First-principles data

When a sheet of H4CdZnO4 (space group P2/m) (1 layer) is calculated with r2SCAN meta-GGA, the calculated electronic band gap is 2.85 eV.